Within B3LYP-D4/C-PCM with no outer waters, [Ba(C2H6O7P2)(H2O)6] dissolved in water (distorted capped square antiprismatic, singlet, ligand bound by 1 alcohol OH and 2 phosphoryl O, protonated at coordinated alcohol O and phosphoryl O ×2; ligand, in any protonation state: 1-hydroxyethane-1,1-diphosphonate) is found to have a highest harmonic vibrational frequency of 3851 1/cm.

Within B3LYP-D4/C-PCM with no outer waters, [HfBr(OH)3(H2O)2] dissolved in water (geometry: distorted octahedral, multiplicity: 1) is found to have a highest harmonic vibrational frequency of 3850 1/cm.

the aqueous [Bi(CH3N5)(OH)(H2O)5]²⁺ ion (distorted pentagonal bipyramidal, singlet, ligand bound by 1 ring N, protonated at ring N; ligand, in any protonation state: 5-aminotetrazolate) was studied in B3LYP-D4/C-PCM with no outer waters, where its highest harmonic vibrational frequency equals 3824 1/cm.

aqueous-phase [AuI2]− (singlet state, linear geometry) was studied in B3LYP-D4/C-PCM with no outer waters, where its highest harmonic vibrational frequency equals 191 1/cm.

Within B3LYP-D4/C-PCM with no outer waters, aqueous [Ru(NH2OH)2(H2O)4]³⁺ (octahedral, doublet, ligand bound by 1 O on N and 1 amine N, protonated at O on N and amine N; ligand, in any protonation state: hydroxylamine) is found to have a highest harmonic vibrational frequency of 3788 1/cm.

aqueous-phase [MoOF5]− (octahedral, S = 0) was studied in B3LYP-D4/C-PCM with no outer waters, where its highest harmonic vibrational frequency equals 998 1/cm.

[Ni(C4H5O6)(H2O)4]⁺ in aqueous solution (octahedral, triplet, ligand bound by 1 alcohol OH and 1 carboxyl O, protonated at alcohol O, carboxyl O and coordinated alcohol O; ligand, in any protonation state: L-tartrate) was studied in B3LYP-D4/C-PCM with no outer waters, where its highest harmonic vibrational frequency equals 3824 1/cm.

Within B3LYP-D4/C-PCM with no outer waters, aqueous [MoO2(H3SiO4)2(OH)]⁻ (trigonal bipyramidal, singlet, ligand bound by 2 O, protonated at O ×6; ligand, in any protonation state: silicate) is found to have a highest harmonic vibrational frequency of 3818 1/cm.

aqueous [Al(HO2)(H2O)5]²⁺ (octahedral, singlet, ligand bound by 1 O, protonated at O; ligand, in any protonation state: peroxide) was studied in B3LYP-D4/C-PCM with no outer waters, where its highest harmonic vibrational frequency equals 3810 1/cm.

Within B3LYP-D4/C-PCM with no outer waters, aqueous [PtCl(OH)(H2O)2] (square planar, singlet) is found to have a highest harmonic vibrational frequency of 3778 1/cm.

[Ni(CH2N5)2(H2O)4] dissolved in water (octahedral, triplet, ligand bound by 2 ring N; ligand, in any protonation state: 5-aminotetrazolate) was studied in B3LYP-D4/C-PCM with no outer waters, where its highest harmonic vibrational frequency equals 3826 1/cm.

aqueous-phase [CrOF4(OH)]− (octahedral, S = 0) was studied in B3LYP-D4/C-PCM with no outer waters, where its highest harmonic vibrational frequency equals 3630 1/cm.

Within B3LYP-D4/C-PCM with no outer waters, C3H8NO2⁺ in water (singlet, protonated at amine N and carboxyl O; ligand, in any protonation state: L-alaninate) is found to have a highest harmonic vibrational frequency of 3688 1/cm.

Within B3LYP-D4/C-PCM with no outer waters, [GaCl2(OH)(H2O)2] dissolved in water (trigonal-bipyramidal geometry, singlet state) is found to have a highest harmonic vibrational frequency of 3816 1/cm.

Within B3LYP-D4/C-PCM with no outer waters, aqueous-phase [VO2(C2H3O2)(OH)]− (tetrahedral, singlet, ligand bound by 1 carboxyl O; ligand, in any protonation state: acetate) is found to have a highest harmonic vibrational frequency of 3771 1/cm.

Within B3LYP-D4/C-PCM with no outer waters, the aqueous [Al(C7H5O2)(H2O)5]²⁺ ion (octahedral, singlet, ligand bound by 1 carboxyl O; ligand, in any protonation state: benzoate) is found to have a highest harmonic vibrational frequency of 3807 1/cm.